Relaxed structures from a DFT study of these cases:
- an N dangling bond (backed by two Si and one Ga) with added H near the interface of Si3N4 on the polar faces of Al0.25Ga0.75N
- an N dangling bond (backed by two Si and one Ga) near the interface of Si3N4 on the polar faces of Al0.25Ga0.75N

They can include metastable forms and reference structures, such as a clean host or a free molecule. Learned potentials proposed many of the starting structures, and made any amorphous part.

A periodic cell (Al20Ga55H21N146Si50, charge +1, net moment 1 μB), relaxed in r2SCAN:
292
Lattice="11.4786 0 0 -0.4415 11.4701 0 -0.3003 -0.2072 23.7841" pbc="T T T"
H 7.27 10.313 0.02
N 10.197 1.203 0.472
N 0.043 6.633 0.54
N 9.174 4.411 0.681
N 6.989 1.982 0.779
N 3.832 2.717 0.836
N 0.75 3.523 0.838
N 6.089 5.028 0.77
N 2.125 8.9 0.838
N 10.562 9.682 0.818
N 4.302 11.084 0.776
N 1.635 0.419 0.94
N 3.101 5.806 0.942
N 8.303 7.371 0.919
N 5.243 8.044 0.909
N 7.467 10.423 1.004
Ga 8.739 2.5 1.243
Ga 10.139 7.859 1.331
Al 9.249 10.968 1.31
Ga 6.537 0.28 1.423
Ga 3.357 0.896 1.439
Al 0.404 1.68 1.353
Ga 5.688 3.189 1.401
Ga 10.952 4.873 1.401
Ga 7.835 5.574 1.448
Ga 1.793 7.05 1.375
Al 0.839 10.19 1.409
Ga 2.579 4.1 1.458
Al 4.761 6.271 1.452
Ga 6.986 8.633 1.543
Ga 3.901 9.332 1.494
N 9.227 10.937 3.229
N 0.357 1.754 3.27
N 8.789 2.514 3.251
N 10.964 4.845 3.312
N 10.102 7.841 3.291
N 0.861 10.076 3.321
N 6.526 0.206 3.37
N 3.49 0.954 3.384
N 5.661 3.32 3.358
N 2.575 4.055 3.406
N 7.824 5.546 3.37
N 4.823 6.328 3.373
N 1.735 7.111 3.372
N 3.896 9.32 3.42
N 6.947 8.612 3.451
Ga 1.683 0.444 3.917
Ga 10.097 1.24 3.938
Ga 6.997 2.012 3.93
Ga 9.201 4.285 3.95
Al 3.041 5.828 3.925
Ga 10.546 9.648 3.925
Ga 3.901 2.753 3.988
Ga 0.804 3.516 3.964
Al 6.086 5.056 3.974
Ga -0.033 6.608 3.99
Ga 8.332 7.342 3.974
Al 5.215 8.077 4.013
Al 2.136 8.855 3.994
Ga 7.455 10.433 3.965
Ga 4.343 11.142 4.031
N 1.692 0.457 5.893
N 10.096 1.224 5.893
N 6.987 1.955 5.904
N 3.894 2.747 5.933
N 0.774 3.54 5.923
N 9.252 4.296 5.902
N 6.105 5.039 5.862
N 2.998 5.84 5.853
N -0.031 6.555 5.944
N 8.335 7.356 5.913
N 5.19 8.125 5.895
N 2.163 8.848 5.899
N 10.535 9.648 5.879
N 7.421 10.452 5.92
N 4.368 11.125 5.986
Al 6.546 0.209 6.527
Ga 8.761 2.495 6.508
Ga 5.669 3.255 6.531
Ga 2.568 4.047 6.52
Al 10.981 4.798 6.519
Ga 7.873 5.554 6.494
Ga 4.773 6.316 6.516
Al 1.72 7.091 6.49
Ga 10.113 7.87 6.527
Ga 6.976 8.64 6.499
Al 3.892 9.362 6.521
Ga 0.83 10.141 6.544
Ga 9.211 10.913 6.536
Ga 3.452 0.959 6.559
Ga 0.384 1.733 6.553
N 6.536 0.209 8.435
N 10.991 4.785 8.42
N 7.825 5.548 8.434
N 1.727 7.088 8.386
N 6.944 8.619 8.447
N 3.921 9.323 8.415
N 3.421 0.994 8.528
N 0.417 1.694 8.531
N 8.758 2.496 8.455
N 5.631 3.278 8.497
N 2.61 3.999 8.491
N 4.824 6.309 8.482
N 10.106 7.905 8.472
N 0.846 10.185 8.522
N 9.212 10.91 8.492
Ga 9.197 4.306 9.023
Al 6.107 5.027 9.045
Ga -0.041 6.598 9.022
Ga 8.314 7.354 9.008
Al 5.221 8.085 9.024
Ga 10.087 1.229 9.105
Ga 6.983 1.99 9.083
Al 3.899 2.747 9.094
Ga 0.837 3.51 9.122
Ga 3.02 5.807 9.085
Ga 2.152 8.852 9.106
Ga 7.429 10.401 9.074
Ga 4.309 11.127 9.058
Al 1.716 0.447 9.165
Ga 10.558 9.686 9.179
N 6.127 4.997 10.949
N -0.019 6.636 10.95
N 8.341 7.375 10.921
N 5.208 8.078 10.917
N 3.905 2.752 11.008
N 9.192 4.307 10.95
N 7.433 10.403 11.04
N 4.263 11.04 11.005
N 1.686 0.447 11.098
N 10.07 1.29 11.055
N 7.04 1.972 11.063
N 0.818 3.49 11.137
N 2.965 5.826 11.055
N 2.177 8.795 11.081
N 10.557 9.747 11.204
Ga 10.96 4.864 11.519
Ga 4.788 6.268 11.548
Ga 6.468 0.156 11.578
Al 8.787 2.573 11.574
Ga 5.677 3.222 11.608
Ga 7.865 5.617 11.575
Ga 10.094 7.896 11.594
Ga 6.983 8.591 11.554
Al 3.924 9.26 11.599
Ga 3.476 0.948 11.708
Al 0.35 1.7 11.654
Ga 2.607 4.034 11.738
Al 1.664 7.064 11.672
Ga 9.133 11.017 11.744
Ga 0.937 10.107 11.856
H 0.232 1.536 13.238
H 3.724 1.12 13.286
N 6.11 -0.001 13.415
N 8.931 2.944 13.385
N 10.774 5.202 13.448
N 6.97 8.281 13.447
N 8.055 5.769 13.5
N 4.986 6.11 13.462
N 9.985 7.814 13.492
N 1.401 7.117 13.557
N 4.049 8.688 13.556
N 5.59 3.136 13.748
N 2.993 4.242 13.697
N 9.034 -0.01 13.798
N 1.557 9.807 13.815
H 6.575 3.374 13.93
H -0.04 4.533 13.862
Si 9.131 4.564 13.934
H 4.249 9.624 13.947
Si 8.388 7.416 14.006
Si 5.481 7.632 14.046
Si -0.227 6.836 14.116
Si 4.626 4.653 14.244
H 0.449 2.675 14.29
Si 2.379 8.333 14.322
H 9.336 10.966 14.348
Si 5.644 1.331 14.436
Si 6.973 11.168 14.477
Si 8.85 1.713 14.557
N 0.538 3.416 15.003
N 7.276 1.373 15.145
Si 0.89 10.597 15.105
Si 2.127 3.953 15.172
N 1.53 0.806 15.358
N 10.668 10.656 15.532
N 9.185 4.326 15.605
N 3.322 2.795 15.725
N 8.459 7.861 15.713
N 4.662 0.503 15.752
N 10.101 1.845 15.762
N 5.683 7.658 15.756
N 6.584 10.178 15.787
N -0.39 6.8 15.868
Si 10.598 3.47 16.034
N 4.736 4.846 15.964
N 2.804 8.046 16.012
Si -0.101 0.813 16.132
Si 3.027 1.181 16.11
H 9.023 5.123 16.206
N 1.951 5.293 16.262
Si 7.032 8.59 16.301
N 1.281 10.029 16.746
Si 9.798 7.594 16.753
Si 4.37 7.947 16.751
Si 5.274 10.881 16.777
H 6.441 2.078 16.93
Si 4.568 3.369 16.859
Si 0.482 5.775 17.019
Si 3.452 5.421 17.068
Si -0.369 10.206 17.154
N 4.236 9.599 17.369
N 11.075 4.222 17.467
Si 2.502 9.175 17.457
N 5.704 2.371 17.579
H 6.814 6.051 17.692
N 2.599 1.375 17.761
N 10.294 8.926 17.793
N -0.133 0.329 17.859
N 9.399 6.442 17.946
N 6.85 0.132 18.029
N 3.489 4.008 18.039
N 4.066 6.719 17.96
N 7.077 8.774 18.011
H 1.955 0.672 18.104
N 0.6 6.763 18.448
H 8.737 2.149 18.522
Si 7.927 5.999 18.653
Si 7.37 10.369 18.737
Si 2.671 2.735 18.798
Si 10.06 3.896 18.912
Si 5.914 1.281 19.023
N 9.648 2.215 18.969
N 8.356 4.434 19.198
Si 10.564 6.522 19.237
N 2.109 8.857 19.187
Si 10.363 0.695 19.279
N 8.978 10.683 19.352
Si 10.107 9.305 19.5
Si 6.503 8.134 19.581
Si 4.279 6.293 19.691
N 4.98 -0.058 19.809
N 1.302 3.035 19.819
Si 1.604 7.278 19.8
N 10.932 4.985 19.932
N 3.83 2.304 19.959
N 5.42 4.908 20.009
N 2.566 5.866 20.12
N 7.497 6.867 20.105
N 4.894 7.935 20.133
N 6.406 2.485 20.231
N 9.896 7.782 20.177
N 6.642 9.764 20.176
N 2.141 0.334 20.343
Si 7.116 4.052 20.301
N -0.027 9.898 20.447
Si 1.717 10.076 20.429
Si 1.124 4.661 20.474
Si 3.773 0.745 20.65
Si 4.898 3.376 20.616
Si 4.781 9.746 20.664
Si 1.125 1.601 20.909
N 10.986 0.943 20.994
H -0.388 10.709 20.968
Si 8.693 7.381 21.332
N 0.706 7.374 21.414
H 0.167 8.24 21.376
N 3.134 9.893 21.525
Si 7.259 10.105 21.778
N 8.365 0.293 22.012
N 7.346 4.33 22.036
N 0.776 4.834 22.184
N 9.548 6.035 22.216
N 8.203 8.755 22.178
N 4.069 0.951 22.326
N 4.504 3.654 22.266
N 5.527 10.158 22.262
H 7.563 0.837 22.354
Si 9.804 1.263 22.38
N 1.667 2.303 22.391
N 10.108 3.043 22.376
H 5.467 6.143 22.393
Si -0.161 6.247 22.508
Si 8.957 4.41 22.693
Si 5.762 4.756 22.804
Si 4.046 10.838 22.814
Si 3.42 2.419 22.902
Si 0.369 3.355 22.9
H 1.9 8.672 23.601
H 10.21 9.452 23.577
H 7.943 7.32 23.693
H 4.972 7.893 23.673

A periodic cell (Al20Ga55H21N146Si50, charge +1, net moment 1 μB), relaxed in HSE06:
292
Lattice="11.4786 0 0 -0.4415 11.4701 0 -0.3003 -0.2072 23.7841" pbc="T T T"
H 7.292 10.308 0.022
N 10.198 1.204 0.472
N 0.04 6.634 0.535
N 9.174 4.412 0.679
N 6.991 1.981 0.8
N 3.832 2.717 0.833
N 0.752 3.524 0.836
N 6.088 5.027 0.767
N 2.123 8.901 0.848
N 10.563 9.682 0.829
N 4.303 11.08 0.771
N 8.305 7.373 0.922
N 5.244 8.043 0.918
N 1.636 0.417 0.958
N 3.099 5.807 0.965
N 7.47 10.42 1.008
Ga 8.742 2.499 1.244
Ga 10.14 7.86 1.336
Al 9.251 10.97 1.319
Ga 6.539 0.275 1.423
Ga 3.362 0.895 1.438
Al 0.405 1.68 1.357
Ga 5.688 3.191 1.401
Ga 10.952 4.873 1.396
Ga 7.833 5.574 1.445
Ga 1.788 7.052 1.377
Al 0.838 10.19 1.424
Ga 2.579 4.096 1.461
Al 4.762 6.269 1.458
Ga 6.987 8.631 1.549
Ga 3.9 9.331 1.497
N 9.227 10.936 3.237
N 0.357 1.755 3.274
N 8.791 2.514 3.253
N 10.963 4.845 3.31
N 10.101 7.839 3.296
N 0.86 10.074 3.332
N 6.527 0.203 3.372
N 3.493 0.954 3.385
N 5.661 3.319 3.36
N 2.574 4.052 3.409
N 7.825 5.545 3.369
N 4.825 6.326 3.379
N 1.732 7.111 3.375
N 3.897 9.32 3.423
N 6.948 8.611 3.456
Ga 1.686 0.445 3.913
Ga 10.097 1.24 3.939
Ga 6.998 2.01 3.926
Ga 9.202 4.284 3.949
Al 3.04 5.827 3.92
Ga 10.546 9.645 3.93
Ga 3.903 2.753 3.989
Ga 0.802 3.519 3.964
Al 6.088 5.053 3.976
Ga -0.034 6.606 3.992
Ga 8.33 7.339 3.978
Al 5.215 8.076 4.015
Al 2.138 8.852 3.998
Ga 7.453 10.432 3.968
Ga 4.344 11.14 4.034
N 1.693 0.455 5.891
N 10.096 1.222 5.894
N 6.987 1.953 5.902
N 3.894 2.745 5.935
N 0.774 3.539 5.923
N 9.25 4.295 5.902
N 6.106 5.037 5.864
N 2.998 5.837 5.853
N -0.032 6.553 5.945
N 8.334 7.354 5.916
N 5.191 8.123 5.897
N 2.163 8.846 5.902
N 10.534 9.646 5.883
N 7.422 10.449 5.923
N 4.367 11.123 5.987
Al 6.547 0.207 6.527
Ga 0.383 1.73 6.55
Ga 8.762 2.493 6.507
Ga 5.669 3.252 6.528
Ga 2.568 4.045 6.516
Al 10.98 4.797 6.519
Ga 7.873 5.552 6.494
Ga 4.772 6.314 6.512
Al 1.721 7.088 6.489
Ga 10.112 7.868 6.529
Ga 6.975 8.638 6.501
Al 3.893 9.358 6.521
Ga 0.83 10.14 6.542
Ga 9.21 10.911 6.538
Ga 3.452 0.956 6.557
N 6.536 0.207 8.436
N 10.988 4.783 8.42
N 7.825 5.545 8.435
N 1.726 7.084 8.386
N 3.921 9.319 8.416
N 3.422 0.989 8.527
N 0.415 1.69 8.527
N 8.758 2.493 8.454
N 5.632 3.276 8.495
N 2.61 3.998 8.489
N 4.823 6.306 8.481
N 10.104 7.902 8.475
N 6.943 8.617 8.45
N 0.845 10.181 8.52
N 9.21 10.906 8.494
Ga 9.195 4.301 9.021
Al 6.106 5.026 9.045
Ga -0.042 6.595 9.02
Ga 8.312 7.351 9.01
Al 5.221 8.081 9.024
Ga 10.086 1.226 9.103
Ga 6.983 1.988 9.08
Al 3.899 2.743 9.085
Ga 0.834 3.505 9.11
Ga 3.02 5.806 9.081
Ga 2.151 8.849 9.102
Ga 7.427 10.399 9.077
Ga 4.311 11.123 9.056
Al 1.714 0.443 9.16
Ga 10.557 9.684 9.181
N 9.192 4.304 10.95
N -0.021 6.632 10.949
N 8.339 7.372 10.923
N 5.207 8.071 10.919
N 3.907 2.746 11.002
N 6.125 4.995 10.95
N 7.43 10.4 11.045
N 4.266 11.033 11.004
N 1.683 0.44 11.09
N 10.067 1.287 11.052
N 7.037 1.97 11.059
N 0.816 3.488 11.124
N 2.964 5.822 11.057
N 2.174 8.791 11.078
N 10.554 9.743 11.206
Ga 10.96 4.86 11.518
Ga 6.467 0.155 11.582
Al 0.35 1.697 11.641
Al 8.786 2.57 11.572
Ga 5.678 3.22 11.601
Ga 7.865 5.613 11.575
Ga 4.787 6.265 11.552
Ga 10.092 7.892 11.596
Ga 6.981 8.587 11.557
Al 3.921 9.253 11.594
Ga 3.473 0.937 11.698
Ga 2.605 4.024 11.691
Al 1.66 7.063 11.673
Ga 9.132 11.015 11.743
Ga 0.933 10.102 11.855
H 0.246 1.544 13.227
H 3.698 1.117 13.278
N 6.113 0.022 13.421
N 8.929 2.942 13.382
N 10.779 5.194 13.448
N 6.967 8.267 13.447
N 8.056 5.761 13.498
N 4.972 6.104 13.47
N 9.981 7.802 13.492
N 1.401 7.11 13.559
N 4.045 8.682 13.555
N 2.999 4.248 13.702
N 9.033 -0.002 13.805
N 5.593 3.138 13.75
N 1.551 9.802 13.814
H 6.58 3.37 13.916
H -0.04 4.527 13.867
Si 9.137 4.561 13.928
H 4.245 9.617 13.942
Si 8.385 7.404 14.008
Si 5.476 7.628 14.047
Si -0.229 6.83 14.114
H 0.467 2.672 14.311
Si 4.655 4.652 14.269
Si 2.374 8.332 14.321
H 9.333 10.977 14.356
Si 5.65 1.343 14.454
Si 6.972 11.182 14.485
Si 8.855 1.718 14.561
N 0.547 3.418 15.013
Si 0.894 10.599 15.106
N 7.282 1.38 15.155
Si 2.131 3.952 15.21
N 1.532 0.808 15.354
N 10.675 10.661 15.531
N 9.192 4.322 15.598
N 3.348 2.794 15.669
N 8.455 7.856 15.713
N 4.665 0.512 15.753
N 10.114 1.849 15.756
N 5.68 7.661 15.755
N 6.583 10.182 15.786
N -0.394 6.796 15.866
Si 10.601 3.473 16.035
N 4.737 4.849 15.979
N 2.804 8.048 16.013
Si -0.091 0.815 16.133
Si 3.027 1.198 16.103
H 9.024 5.116 16.2
N 1.954 5.299 16.273
Si 7.03 8.594 16.296
N 1.282 10.034 16.744
Si 9.798 7.592 16.752
Si 4.371 7.953 16.752
Si 5.273 10.886 16.776
H 6.425 2.073 16.933
Si 4.548 3.361 16.855
Si 0.473 5.778 17.022
Si 3.456 5.423 17.081
Si -0.368 10.21 17.152
Si 2.503 9.175 17.45
N 4.232 9.603 17.361
N 11.072 4.231 17.467
N 5.686 2.366 17.576
N 2.592 1.399 17.745
H 6.816 6.061 17.696
N 10.294 8.926 17.786
N -0.135 0.33 17.855
N 9.404 6.441 17.948
N 6.836 0.137 18.03
N 3.486 4.011 18.041
N 4.066 6.728 17.963
N 7.073 8.781 18.007
H 2.012 0.662 18.121
N 0.599 6.768 18.445
H 8.722 2.164 18.586
Si 7.932 6.005 18.655
Si 7.363 10.376 18.731
Si 2.675 2.738 18.8
Si 10.063 3.906 18.912
Si 5.893 1.29 19.021
N 9.66 2.226 18.967
N 8.359 4.443 19.204
Si 10.566 6.53 19.24
N 2.111 8.858 19.181
Si 10.367 0.699 19.275
N 8.976 10.69 19.342
Si 10.103 9.312 19.488
Si 6.503 8.14 19.576
Si 4.279 6.3 19.692
N 4.979 -0.059 19.809
N 1.312 3.044 19.827
Si 1.602 7.28 19.793
N 10.939 4.992 19.932
N 3.841 2.293 19.951
N 5.42 4.915 20.023
N 2.565 5.874 20.119
N 7.496 6.872 20.103
N 4.896 7.943 20.13
N 6.405 2.497 20.221
N 9.891 7.791 20.174
N 6.642 9.769 20.171
N 2.139 0.338 20.337
Si 7.108 4.068 20.301
N -0.025 9.904 20.429
Si 1.718 10.08 20.417
Si 1.13 4.671 20.475
Si 4.899 3.375 20.614
Si 3.771 0.737 20.653
Si 4.784 9.754 20.657
Si 1.128 1.608 20.906
N 10.99 0.945 20.994
H -0.384 10.713 20.95
Si 8.689 7.385 21.327
H 0.15 8.231 21.35
N 0.694 7.37 21.397
N 3.137 9.907 21.513
Si 7.26 10.104 21.773
N 8.374 0.287 22.017
N 7.345 4.334 22.036
N 0.775 4.835 22.184
N 9.544 6.036 22.211
N 8.194 8.752 22.178
H 7.57 0.835 22.341
N 4.064 0.95 22.328
N 4.503 3.648 22.264
N 5.528 10.161 22.254
Si 9.811 1.261 22.382
N 1.667 2.303 22.392
N 10.108 3.041 22.381
H 5.456 6.141 22.394
Si -0.169 6.245 22.498
Si 8.957 4.411 22.692
Si 5.759 4.753 22.799
Si 4.049 10.838 22.808
Si 3.418 2.418 22.899
Si 0.367 3.355 22.898
H 1.891 8.682 23.612
H 10.216 9.458 23.591
H 7.949 7.327 23.698
H 4.974 7.884 23.683

A periodic cell (Al20Ga55H21N146Si50, charge +2), relaxed in HSE06:
292
Lattice="11.4786 0 0 -0.4415 11.4701 0 -0.3003 -0.2072 23.7841" pbc="T T T"
H 7.288 10.311 0.019
N 10.2 1.204 0.469
N 0.04 6.635 0.532
N 9.173 4.412 0.677
N 6.99 1.984 0.797
N 3.831 2.719 0.83
N 0.75 3.526 0.834
N 6.087 5.03 0.763
N 2.124 8.904 0.84
N 10.563 9.684 0.823
N 4.302 11.083 0.767
N 8.303 7.374 0.918
N 5.242 8.045 0.912
N 1.638 0.425 0.98
N 3.093 5.807 0.992
N 7.469 10.422 1.004
Ga 8.741 2.502 1.247
Ga 10.134 7.862 1.336
Al 9.249 10.97 1.319
Ga 6.542 0.276 1.426
Ga 3.378 0.899 1.446
Al 0.39 1.692 1.361
Ga 5.69 3.195 1.404
Ga 10.948 4.876 1.398
Ga 7.835 5.577 1.446
Ga 1.772 7.066 1.384
Al 0.834 10.18 1.425
Ga 2.57 4.079 1.466
Al 4.778 6.276 1.46
Ga 6.988 8.633 1.548
Ga 3.902 9.333 1.496
N 9.227 10.937 3.234
N 0.359 1.756 3.272
N 8.792 2.515 3.251
N 10.964 4.846 3.308
N 10.103 7.841 3.293
N 0.862 10.079 3.327
N 6.527 0.205 3.371
N 3.492 0.956 3.385
N 5.661 3.32 3.358
N 2.575 4.057 3.406
N 7.824 5.546 3.366
N 4.822 6.327 3.374
N 1.734 7.112 3.37
N 3.897 9.322 3.419
N 6.947 8.612 3.454
Ga 1.686 0.447 3.926
Ga 10.095 1.239 3.942
Ga 6.999 2.011 3.932
Al 3.041 5.83 3.932
Ga 10.544 9.647 3.932
Ga 3.906 2.755 3.994
Ga 0.799 3.521 3.969
Ga 9.201 4.286 3.952
Al 6.089 5.054 3.978
Ga -0.037 6.607 3.995
Ga 8.33 7.341 3.979
Al 5.215 8.08 4.017
Al 2.141 8.857 4
Ga 7.453 10.433 3.971
Ga 4.347 11.142 4.038
N 1.694 0.457 5.894
N 10.098 1.224 5.894
N 6.988 1.955 5.903
N 3.894 2.747 5.934
N 0.776 3.54 5.922
N 9.252 4.296 5.902
N 6.106 5.039 5.863
N 2.998 5.838 5.854
N -0.03 6.555 5.944
N 8.335 7.356 5.915
N 5.191 8.124 5.896
N 2.164 8.847 5.9
N 10.537 9.647 5.882
N 7.423 10.451 5.922
N 4.368 11.126 5.987
Al 6.548 0.208 6.53
Ga 8.763 2.494 6.511
Ga 5.67 3.254 6.533
Ga 2.569 4.047 6.524
Al 10.982 4.798 6.523
Ga 7.874 5.554 6.496
Ga 4.774 6.316 6.517
Al 1.721 7.09 6.494
Ga 10.113 7.87 6.531
Ga 6.976 8.64 6.502
Al 3.895 9.36 6.524
Ga 0.831 10.142 6.547
Ga 9.211 10.913 6.54
Ga 3.453 0.959 6.564
Ga 0.384 1.732 6.556
N 6.537 0.208 8.437
N 10.992 4.783 8.422
N 7.827 5.546 8.435
N 1.728 7.085 8.388
N 6.945 8.618 8.449
N 3.922 9.321 8.417
N 3.424 0.993 8.53
N 0.418 1.694 8.531
N 8.759 2.494 8.456
N 5.631 3.276 8.497
N 2.611 3.999 8.491
N 4.824 6.307 8.482
N 10.106 7.902 8.475
N 0.847 10.184 8.523
N 9.213 10.909 8.494
Ga 9.198 4.302 9.023
Al 6.108 5.026 9.044
Ga -0.04 6.596 9.021
Ga 8.313 7.353 9.009
Al 5.223 8.083 9.024
Ga 10.089 1.228 9.105
Ga 6.985 1.989 9.082
Al 3.898 2.747 9.096
Ga 0.84 3.507 9.123
Ga 3.021 5.806 9.087
Ga 2.154 8.85 9.103
Ga 7.429 10.4 9.075
Ga 4.312 11.125 9.058
Al 1.717 0.446 9.164
Ga 10.559 9.685 9.179
N 6.129 4.993 10.949
N 8.341 7.372 10.923
N 5.21 8.072 10.919
N 3.905 2.752 11.012
N 9.194 4.304 10.952
N -0.019 6.633 10.951
N 7.434 10.4 11.043
N 4.266 11.035 11.006
N 1.689 0.444 11.098
N 10.072 1.288 11.055
N 7.04 1.968 11.062
N 0.822 3.49 11.137
N 2.967 5.824 11.058
N 2.176 8.793 11.079
N 10.557 9.743 11.205
Ga 10.962 4.859 11.518
Ga 4.789 6.264 11.544
Ga 6.47 0.152 11.578
Al 0.353 1.7 11.648
Al 8.788 2.57 11.572
Ga 5.68 3.219 11.598
Ga 7.866 5.613 11.569
Ga 10.094 7.892 11.592
Ga 6.984 8.588 11.554
Al 3.923 9.254 11.59
Ga 3.48 0.945 11.701
Ga 2.608 4.033 11.744
Al 1.664 7.062 11.669
Ga 9.135 11.016 11.737
Ga 0.935 10.105 11.845
H 0.245 1.528 13.237
H 3.732 1.12 13.291
N 6.114 0.007 13.418
N 8.93 2.941 13.383
N 10.776 5.197 13.449
N 6.966 8.271 13.449
N 8.057 5.764 13.496
N 4.998 6.091 13.463
N 9.979 7.801 13.49
N 1.395 7.121 13.559
N 4.047 8.672 13.555
N 2.994 4.236 13.711
N 9.033 -0.005 13.804
N 5.588 3.127 13.761
N 1.555 9.802 13.814
H 6.57 3.367 13.941
H -0.043 4.528 13.865
Si 9.136 4.559 13.928
H 4.253 9.607 13.939
Si 8.383 7.408 14.007
Si 5.48 7.621 14.044
Si -0.233 6.829 14.116
Si 4.619 4.636 14.244
H 0.456 2.677 14.302
Si 2.379 8.333 14.319
Si 5.651 1.338 14.434
H 9.334 10.974 14.35
Si 6.974 11.174 14.48
Si 8.852 1.713 14.556
N 0.541 3.417 15.012
Si 0.894 10.592 15.106
N 7.277 1.372 15.151
Si 2.123 3.972 15.177
N 1.541 0.802 15.37
N 10.675 10.661 15.531
N 9.187 4.322 15.599
N 8.456 7.856 15.713
N 4.668 0.517 15.754
N 10.107 1.847 15.76
N 3.304 2.811 15.767
N 5.683 7.652 15.754
N 6.581 10.176 15.785
N -0.396 6.795 15.867
Si 10.597 3.472 16.033
N 4.724 4.842 15.966
N 2.807 8.045 16.012
Si -0.1 0.813 16.128
Si 3.044 1.174 16.104
H 9.021 5.117 16.2
N 1.943 5.297 16.278
Si 7.03 8.588 16.296
Si 4.374 7.951 16.749
N 1.282 10.027 16.742
Si 9.797 7.591 16.752
Si 5.28 10.884 16.775
H 6.428 2.061 16.926
Si 4.574 3.375 16.876
Si 0.467 5.775 17.023
Si 3.444 5.429 17.071
Si -0.366 10.207 17.152
N 4.232 9.603 17.356
N 11.067 4.227 17.468
Si 2.504 9.172 17.45
N 5.698 2.36 17.578
H 6.814 6.056 17.697
N 2.588 1.38 17.757
N 10.295 8.925 17.786
N -0.121 0.332 17.857
N 9.403 6.441 17.95
N 6.842 0.132 18.029
H 1.843 0.743 18.032
N 4.067 6.724 17.959
N 7.073 8.776 18.007
N 3.5 4.017 18.053
N 0.595 6.765 18.447
H 8.74 2.156 18.538
Si 7.931 6.002 18.655
Si 7.367 10.369 18.73
Si 2.678 2.738 18.808
Si 10.061 3.902 18.911
Si 5.906 1.283 19.025
N 9.658 2.22 18.966
N 8.36 4.439 19.202
Si 10.564 6.528 19.242
N 2.113 8.855 19.178
Si 10.367 0.697 19.276
N 8.979 10.688 19.339
Si 10.105 9.309 19.488
Si 6.505 8.136 19.577
Si 4.28 6.3 19.686
N 4.986 -0.062 19.807
N 1.317 3.043 19.827
Si 1.601 7.278 19.79
N 3.847 2.289 19.946
N 10.94 4.988 19.934
N 5.419 4.911 20.015
N 2.565 5.87 20.114
N 7.496 6.867 20.104
N 4.896 7.94 20.127
N 6.407 2.494 20.225
N 9.891 7.79 20.176
N 6.645 9.765 20.171
N 2.141 0.339 20.326
Si 7.114 4.063 20.3
N -0.023 9.902 20.428
Si 1.719 10.079 20.408
Si 1.131 4.672 20.473
Si 3.774 0.73 20.647
Si 4.903 3.372 20.615
Si 4.787 9.751 20.655
Si 1.127 1.604 20.904
N 10.99 0.944 20.992
H -0.383 10.709 20.951
Si 8.689 7.383 21.329
H 0.154 8.23 21.35
N 0.696 7.368 21.395
N 3.137 9.913 21.506
Si 7.263 10.102 21.773
N 8.373 0.286 22.015
N 7.344 4.332 22.034
N 0.781 4.834 22.185
N 9.546 6.033 22.21
N 8.196 8.75 22.179
H 7.568 0.835 22.333
N 4.064 0.951 22.322
N 4.5 3.65 22.262
N 5.529 10.159 22.252
Si 9.808 1.26 22.38
N 1.663 2.294 22.395
N 10.108 3.041 22.378
H 5.452 6.139 22.387
Si -0.169 6.244 22.497
Si 8.956 4.411 22.692
Si 5.76 4.754 22.796
Si 4.052 10.839 22.804
Si 3.42 2.416 22.897
Si 0.362 3.353 22.895
H 1.891 8.681 23.604
H 10.21 9.456 23.585
H 7.946 7.331 23.694
H 4.977 7.89 23.677
